DFT (r2SCAN) run on EuAcPd4 in F-43m finished: E_f = -0.78 eV per atom
DFT (r2SCAN) run on Mg₃IrPt₂ in No. 123 finished: E_f = -0.71 eV per atom